Calculated properties

According to r2SCAN, an O atom (bonded to 2 In and 2 Ga; 2.61 Å from the defect) at an O vacancy holding one H (charge +1; as H on metal; the missing O was bonded to 1 In, 1 Ga and 1 Zn; nearest metals Ga at 2.0 Å, In at 2.3 Å, Zn at 2.5 Å, Ga at 2.8 Å and Ga at 3.2 Å) in amorphous InGaZnO₄ (remark: such values missed their lab check; a learned potential made the glass) has a ¹⁷O QCC (C_Q) of 2.50 MHz and a η (EFG) of 0.29.